Computed values

a mean-field microkinetic model on r²SCAN+rVV10//rev-vdW-DF2 (worse than guessing on published processes) gives thermal ALD of Ni on Ni(111) from Ni(tmeda)Cl2, then NH3 (doses: 10 Pa for 2 s then 100 Pa for 10 s, with 5 s purges, tmeda: tetramethylethylenediamine) (remark: this model missed its lab check; depends on steps whose barriers are unknown; the model has no sink for the precursor's carbon, so any that stays limits growth; the precursor may be bound too weakly, as this method favours another spin; saturation is unsure, as dense layers rebuild the surface; no growth of Ni, with solid Ni3N (which is unstable to its elements at 300 °C, and so stands for an impure film) favoured; that may be false, as this functional puts deposition too far uphill) a net Ni growth per cycle (200 °C) of 0.00 atoms/nm².